Calculated properties

Q: What does r2SCAN+rVV10 give for a neutral vacancy on the nickel sublattice (VNi) (13-fold site) in Ni₅Si₂ [Cccm] (Si-rich limit, 28-atom supercell)?
A: The ΔEf is 0.72 eV.

Task: estimate the PET-OMat-S+D3(BJ) (machine-learned potential) result for neutral interstitial arsenic (Asᵢ) in AlAs (Al-rich limit, 54-atom supercell).
Answer: ΔEf 4.33 eV

Q: What does OFR2 give for a neutral vacancy on the nitrogen sublattice (VN) in Z phase (NbCrN) (pure-element reservoirs, 24-atom supercell)?
A: The ΔEf is 2.98 eV.

Task: estimate the PET-OMat-S (machine-learned potential) result for a neutral gold-on-silver antisite (AuAg) in Au₄AgZn₂Al [R3̄m] (pure-element reservoirs, 32-atom supercell).
Answer: ΔEf 0.05 eV

Q: What does DFT (PBEsol) give for a neutral vacancy on the manganese sublattice (VMn) in Ti₂Mn₃Si [P6₃/mmc] (pure-element reservoirs, 36-atom supercell)?
A: The ΔEf is 2.47 eV.

Task: estimate the HSE06+D3(BJ) result for neutral interstitial silver (Agᵢ) in AgNCO [Cmcm] (pure-element reservoirs, 32-atom supercell) (remark: doubtful: it includes the strain energy of another functional's geometry).
Answer: ΔEf 2.77 eV

Task: estimate the DFT (PBEsol) result for neutral interstitial hydrogen (Hᵢ) in Sn₃Ge₃Si [Cm] (pure-element reservoirs, 42-atom supercell).
Answer: ΔEf 0.71 eV

Task: estimate the DFT-LDA result for a neutral vacancy on the tellurium sublattice (VTe) (site 3 of 3) in Sc₅SbTe₅ [P1̄] (pure-element reservoirs, 33-atom supercell) (remark: doubtful: it includes the strain energy of another functional's geometry).
Answer: ΔEf 4.05 eV

Q: What does SCAN+rVV10 give for a neutral vacancy on the magnesium sublattice (VMg) in Mg₂Sc₂Cu [I4/mmm] (pure-element reservoirs, 25-atom supercell) (remark: doubtful: it includes the strain energy of another functional's geometry)?
A: The ΔEf is 1.40 eV.

Q: What does hybrid DFT (HSE06) give for a neutral chromium-on-rhodium antisite (CrRh) (next to 2 Cr and 10 Rh) in CrRh₈ [I4/mmm] (Rh-rich limit, 27-atom supercell) (remark: doubtful: it includes the strain energy of another functional's geometry)?
A: The ΔEf is -4.77 eV.

Task: estimate the hybrid DFT (HSE06) result for a neutral vacancy on the palladium sublattice (VPd) (next to 3 Cu, 1 Ni and 8 Pd) in Pd₆NiCu [C2/m] (pure-element reservoirs, 32-atom supercell) (remark: doubtful: it includes the strain energy of another functional's geometry).
Answer: ΔEf 1.26 eV

Q: What does DFT (PBEsol) give for a neutral cobalt-on-silicon antisite (CoSi) in MnCoSi₂ [P4/mmm] (pure-element reservoirs, 32-atom supercell)?
A: The ΔEf is 1.17 eV.

Task: estimate the r2SCAN-L result for a neutral vacancy on the tantalum sublattice (VTa) in TaSnSe₂ [P6₃/mmc] (pure-element reservoirs, 32-atom supercell) (remark: doubtful: it includes the strain energy of another functional's geometry).
Answer: ΔEf 3.20 eV

Q: What does MS0 give for neutral interstitial copper (Cuᵢ) in B₆P₅Sb [Cm] (pure-element reservoirs, 48-atom supercell) (remark: doubtful: it includes the strain energy of another functional's geometry)?
A: The ΔEf is 4.59 eV.

Task: estimate the r2SCAN+rVV10 result for a neutral vacancy on the nitrogen sublattice (VN) (site 2 of 6) in ScAl₅N₆ [P3m1] (pure-element reservoirs, 48-atom supercell).
Answer: ΔEf 4.50 eV

Task: estimate the DFT (PBEsol) result for a neutral In interstitial in Pd8In2Bi [P4/mmm] (33-atom cell, from the pure elements).
Answer: ΔEf 0.00 eV

Q: What does DFT (r2SCAN) give for a neutral P vacancy (4-fold site) in BaCu2P2 [P4/nmm] (30-atom cell, from the pure elements)?
A: The ΔEf is 0.33 eV.

Q: What does PET-OMat-S+D3(BJ) (machine-learned potential) give for a neutral Ga vacancy in In3GaS3Se3 [R3] (40-atom cell, from the pure elements)?
A: The ΔEf is 3.26 eV.

Task: estimate the hybrid DFT (HSE06) result for a neutral vacancy on the scandium sublattice (VSc) (site 1 of 2) in Sc₃ZrGa₁₂ [P4/mmm] (pure-element reservoirs, 32-atom supercell) (remark: doubtful: it includes the strain energy of another functional's geometry).
Answer: ΔEf 2.48 eV

Task: estimate the hybrid DFT (HSE06) result for a neutral vacancy on the tungsten sublattice (VW) (site 5 of 6) in ordered Hf₀.₅Ti₀.₅W₇ [Cmmm] (pure-element reservoirs, 32-atom supercell) (remark: doubtful: it includes the strain energy of another functional's geometry).
Answer: ΔEf 5.30 eV

Task: estimate the hybrid DFT (HSE06) result for a neutral vacancy on the lanthanum sublattice (VLa) in La₂Pt₃AgSn₄ [P4̄m2] (pure-element reservoirs, 30-atom supercell) (remark: doubtful: it includes the strain energy of another functional's geometry).
Answer: ΔEf 4.58 eV

Task: estimate the MACE-MPA-0 (machine-learned potential) result for a neutral vacancy on the selenium sublattice (VSe) (6-fold site) in Cs₂ZrSe₃ [Cmcm] (pure-element reservoirs, 24-atom supercell).
Answer: ΔEf 3.34 eV

Task: estimate the PET-OMat-S (machine-learned potential) result for a neutral rhodium-on-copper antisite (RhCu) (next to 12 Cu) in RhCu₇ [Fm3̄m] (Rh-rich limit, 32-atom supercell).
Answer: ΔEf 0.30 eV

Q: What does DFT (r2SCAN) give for a neutral vacancy on the carbon sublattice (VC) in Sc₄CN [P2/m] (pure-element reservoirs, 24-atom supercell)?
A: The ΔEf is 2.44 eV.

Q: What does optB88-vdW give for neutral interstitial oxygen (Oᵢ) in Ba₅Au₂O₈ [I4/mmm] (pure-element reservoirs, 30-atom supercell)?
A: The ΔEf is 0.06 eV.

Q: What does DFT (r2SCAN) give for a neutral calcium-on-barium antisite (CaBa) in BaCaZn₂Ge₂ [P3̄m1] (pure-element reservoirs, 24-atom supercell)?
A: The ΔEf is 0.24 eV.

Task: estimate the DFT (PBEsol) result for neutral interstitial sulfur (Sᵢ) in Ga₂SSe₂ [I4₁md] (pure-element reservoirs, 50-atom supercell).
Answer: ΔEf 0.30 eV

Task: estimate the r2SCAN+SOC result for a neutral vacancy on the hafnium sublattice (VHf) in HfTiIr₄Zn₂ [P4/mmm] (pure-element reservoirs, 32-atom supercell) (remark: doubtful: it includes the strain energy of another functional's geometry).
Answer: ΔEf 5.34 eV

Task: estimate the DFT (r2SCAN) result for a neutral vacancy on the arsenic sublattice (VAs) in CsCuAs [C2/m] (pure-element reservoirs, 36-atom supercell).
Answer: ΔEf 1.75 eV

Task: estimate the MACE-MPA-0 (machine-learned potential) result for a neutral vacancy on the lanthanum sublattice (VLa) (next to 4 Ge and 2 I) in La₆Ge₃I₅ [P1̄] (pure-element reservoirs, 28-atom supercell).
Answer: ΔEf 3.83 eV

Task: estimate the DFT (PBEsol) result for a neutral vacancy on the tantalum sublattice (v_Ta) in Ta₂V₃Ni [R3̄m] (pure-element reservoirs, 24-atom supercell).
Answer: ΔEf 4.39 eV

Q: What does hybrid DFT (HSE06) give for a neutral vacancy on the gallium sublattice (VGa) in BaAu₃Ga₂ [P6/mmm] (pure-element reservoirs, 36-atom supercell) (remark: doubtful: it includes the strain energy of another functional's geometry)?
A: The ΔEf is 0.87 eV.